{"compound": "trigonal Al2 Co1 Cu1 Ni1 (11-20) surface", "space_group": "P3m1", "system": "5.9 Å film", "method": "PBEsol", "theoretical band gap [eV]": 0.00}
{"compound": "tetragonal C1 Cr1 N1 Ti1 (110) surface", "space_group": "P4mm", "system": "10.4 Å film", "method": "HSEsol", "theoretical band gap [eV]": 0.00}
{"compound": "monoclinic As3 Se2", "space_group": "C2/m", "method": "vdW-DF-C09", "theoretical band gap [eV]": 0.00, "measured": "As3 Se2 (amorphous): optical gap 1.85 eV (film, unimplanted, optical absorption)"}
{"compound": "tetragonal Ru5 Sc4 W1", "space_group": "P4/mmm", "method": "HSE06", "theoretical band gap [eV]": 0.00}
{"compound": "hexagonal N1 Sc2 (11-20) surface", "space_group": "P63mc", "system": "6.4 Å film", "method": "HSE06", "theoretical band gap [eV]": 0.00}
{"compound": "rhombohedral Hg3 Mg1 Se1 Te3 (11-20) surface", "space_group": "R3m", "system": "9.1 Å film", "method": "HSE06", "theoretical band gap [eV]": 1.64}
{"compound": "Ta2WCo9", "space_group": "P-3m1", "method": "HSE06", "theoretical band gap [eV]": 0.00}
{"compound": "Sc3Ru2Ir", "space_group": "P-3m1", "method": "PBEsol", "theoretical band gap [eV]": 0.00}